r2SCAN+rVV10 predicts that ReF6 on the bare copper (111) surface (undissociated, 1.14 molecules/nm²) has a shortest bond from adsorbate F to surface Cu of 2.04 Å and a largest change in Re–F bond distance upon adsorption of 0.141 Å.